DFT results

When Au on the Hf site (Au<sub>Hf</sub>) (4-fold site) in Hf<sub>3</sub>Si<sub>2</sub> (space group P4/mbm, no. 127) (1 out of 24) is calculated with HSE06, the DOS near E<sub>F</sub> (about ±0.4 eV) is 0.458 states/eV per atom.
We ran HSE06+D3 on a 2D sheet of S<sub>4</sub>ScTa (space group P2/m, no. 10) (1 monolayer) and found that its theoretical electronic band gap is 0.81 eV.
We ran PET-OMat-S (machine-learned potential) on a (11-20) slab of chromium gallium carbide (Cr<sub>2</sub>GaC) (space group R3m, no. 160) (4.2 Å thick layer) and found that its surface energy γ is 2.39 J/m^2.
We ran PBEsol on Si on the As site (Si<sub>As</sub>) (site 1 of 3) in AsCaPt (space group I4<sub>1</sub>md, no. 109) (Si doping level: 8.33%) and found that its DOS near E<sub>F</sub> (about ±0.4 eV) is 0.406 states/eV per atom.
When Zn on the Al site (Zn<sub>Al</sub>) (site 1 of 2) in Al<sub>3</sub>Mn (space group I4/mmm, no. 139) (1 out of 27) is calculated with r2SCAN, the total magnetic moment per cell is 16.61 Bohr magnetons and the maximum site-projected spin moment is 2.282 Bohr magnetons.
We ran PBEsol+DMFT on a (0001) slab of CoCu<sub>6</sub> (space group R-3m, no. 166) (14.4 Å thick layer) and found that its long-time d-shell moment in the paramagnet (maximum over sites) is 0.885 Bohr magnetons, its largest unscreened (instantaneous) d-shell local moment is 1.594 Bohr magnetons and its quasiparticle mass enhancement is 2.289.
When Li2IrSi3 (space group P63/mmc) is calculated with r2SCAN, the theoretical electronic band gap is 0.00 eV. As measured, Li2IrSi3 (phase not stated) has a band gap of 0 eV (a metal, no gap).
We ran AM05 on Cd on the Ga site (Cd<sub>Ga</sub>) in Au<sub>2</sub>GaMn (space group Fm-3m, no. 225) (1 out of 8) and found that its DOS near E<sub>F</sub> (about ±0.4 eV) is 0.423 states/eV per atom, its spin polarisation of the electronic states near the Fermi level is -22.58 %, its total magnetic moment per cell is 32.21 Bohr magnetons and its maximum site-projected spin moment is 3.851 Bohr magnetons.
We ran PBEsol on a neutral Rh vacancy (V<sub>Rh</sub>) in Nb<sub>3</sub>Rh (space group Fm-3m, no. 225) (Nb-rich limit, 32-atom supercell) and found that its formation energy is 2.72 eV.
When F on the O site (F<sub>O</sub>) in barium ruthenium trioxide (BaRuO<sub>3</sub>) (space group P6<sub>3</sub>mc, no. 186) (F doping level: 5.56%) is calculated with vdW-DF2 (remark: doubtful: the cells may differ in a second way, such as a distortion that only some of them made, so their differences needn't come from the stated change), the DOS near E<sub>F</sub> (about ±0.4 eV) is 0.550 states/eV per atom.
We ran r2SCAN on neutral interstitial vanadium in AsO<sub>6</sub>PbV (space group P312, no. 149) (27-atom simulation cell) and found that its total magnetic moment per cell is 5 Bohr magnetons and its maximum site-projected spin moment is 1.627 Bohr magnetons.
We ran r2SCANh on MgCd3Zn2Te6 (space group Cm) and found that its theoretical electronic band gap is 1.95 eV.
When CuGaPt<sub>2</sub>Sr (space group I-4m2, no. 119) is calculated with PBEsol+SOC, the DOS near E<sub>F</sub> (about ±0.2 eV) is 0.443 states/eV per atom.
When the (11-20) surface of RbRuF6 (space group R-3m) (3.9 Å film) is calculated with HSE06, the maximum site-projected spin moment is 1.897 Bohr magnetons.
We ran HSE06 on Mg2C3 (space group Pnnm) and found that its V/N is 12.5 Å^3/atom.
We ran HSE03 on a (110) slab of Fe<sub>5</sub>NiPd<sub>3</sub>Pt (space group P4mm, no. 99) (3.7 Å thick layer) (remark: doubtful: it includes the strain energy of another functional's geometry) and found that its surface energy γ is 1.69 J/m^2.